First-principles data

Formula  Symmetry  Method  Remark  net spin moment [μB per atom]
LiScS2  Pm  DFT (r2SCAN)  -  0.00
K3SrTlSn3  No. 9  DFT (r2SCAN)  -  0.00
Pd3CrS4  P42/m  DFT (r2SCAN)  -  0.00
CaBe4O5  C2  r²SCANh  -  0.00
Rb2LiCrF6  No. 225  r²SCAN+U  the magnetic order is undecided  0.30
Er3Si5  P-62m  DFT (r2SCAN)  4f moments left out  0.00
Hf4Os3Ir  No. 229  DFT (r2SCAN)  -  0.00
LiMo2O4  No. 2  DFT (r2SCAN)  -  0.00
Mo2PtB2  No. 71  DFT-PBE  -  0.00
Sc3Te  Pm-3n  DFT-PBE  -  0.00
AgP2O6  No. 55  DFT (r2SCAN)  -  0.00
Ba2IrCuGe2  P21  DFT-PBE  -  0.00
LiLaTa2O7  No. 119  DFT (r2SCAN)  -  0.00
Li3Cu2O4  No. 12  r²SCANh  -  0.00
La2Ti2Sb2O3  I4/mmm  DFT (r2SCAN)  the magnetic order is undecided  0.13
Cr2OCl2  No. 70  r²SCAN+U  -  0.00
Cs2Co2Te2Cl  No. 139  r²SCAN+rVV10  the magnetic order is undecided  0.65
HgTa2O6  P-31m  hybrid DFT (HSE06)  -  0.00
EuNi2B2C  No. 139  DFT-PBE  -  0.00
LiMgIrSn  No. 216  DFT (r2SCAN)  -  0.00
CuGaI4  No. 82  HSEsol  -  0.00
Y2Ti2O5Se2  No. 139  DFT (r2SCAN)  -  0.00
Y2Zn2In  No. 127  DFT (r2SCAN)  -  0.00
Ca2Fe3O8  C2  r²SCAN+U  -  0.00
Na2HgPb  No. 63  DFT (r2SCAN)  -  0.00
YCu3S3  R-3  DFT (r2SCAN)  -  0.00
TiNiAl  No. 194  DFT (r2SCAN)  the magnetic order is undecided  0.00
YZr2H7  No. 109  DFT (r2SCAN)  -  0.00
Na5CuO2(CO3)  Pmm2  hybrid DFT (HSE06)  -  0.00
Ca2ThBr6  No. 11  r²SCAN+rVV10  -  0.00
NaRhAs  No. 129  DFT (r2SCAN)  -  0.00
β-NiUO4  -  r²SCAN+U  -  0.00